Simulation summary

| crystal | system | functional | remark | quadrupole coupling C_Q of ⁶⁷Zn [MHz] | field-gradient asymmetry η |
|---|---|---|---|---|---|
| a-InGaZnO<sub>4</sub> obtained at a quenching rate of 3 K ps⁻¹ | Zn atom (bonded to 4 O at 1.89 to 2.10 Å), quenched, defect-free, sample ID 3 | r²SCAN | such values missed their lab check; a learned potential made the glass | 25.3 | 0.54 |